DFT results

r²SCAN+rVV10 run on HgGeTe (space group P3m1) finished: total magnetic moment per atom = 0.0 Bohr magnetons per atom
DFT (PBEsol) run on Sc4Hf3WN8 (space group R-3m) finished: total magnetic moment per atom = 0.0 Bohr magnetons per atom
r²SCAN+rVV10 run on Rb3Al2H3F6 (space group P63/m) finished: total magnetic moment per atom = 0.0 Bohr magnetons per atom
DFT (r2SCAN) run on Cd16PdTe15 (space group I-43m) finished: total magnetic moment per atom = 0.0 Bohr magnetons per atom
DFT (r2SCAN) run on GdAl35N36 (space group P3m1) (remark: the magnetic order is undecided) finished: total magnetic moment per atom = 0.1 Bohr magnetons per atom
DFT (r2SCAN) run on Ta3V2B12 (space group P6/mmm) finished: total magnetic moment per atom = 0.0 Bohr magnetons per atom
DFT (r2SCAN) run on Ca4Lu2O7 (space group Cmcm) finished: total magnetic moment per atom = 0.0 Bohr magnetons per atom
DFT (r2SCAN) run on Fe10BeZn (space group P4/mmm) finished: total magnetic moment per atom = 2.2 Bohr magnetons per atom
DFT (r2SCAN) run on CuSbTe (space group Pnma) finished: total magnetic moment per atom = 0.0 Bohr magnetons per atom
DFT (r2SCAN) run on ZnAlPS (space group Cc) finished: total magnetic moment per atom = 0.0 Bohr magnetons per atom
DFT (r2SCAN) run on TlSr2MoReTcO12 (space group C2/c) (remark: the magnetic order is undecided) finished: total magnetic moment per atom = 0.1 Bohr magnetons per atom
r²SCAN+U run on Ni13OsO14 (space group R-3) finished: total magnetic moment per atom = 0.1 Bohr magnetons per atom
r²SCAN+rVV10 run on PtZn2 (space group Cmmm) finished: total magnetic moment per atom = 0.0 Bohr magnetons per atom
DFT (r2SCAN) run on Nb6Ni16Ge3As4 (space group I4/mmm) finished: total magnetic moment per atom = 0.0 Bohr magnetons per atom
r²SCANh run on Ag47InS24 (space group P2/m) finished: total magnetic moment per atom = 0.0 Bohr magnetons per atom
r²SCAN+rVV10 run on Cs12HfSiTe2F16 (space group Cmmm) finished: total magnetic moment per atom = 0.0 Bohr magnetons per atom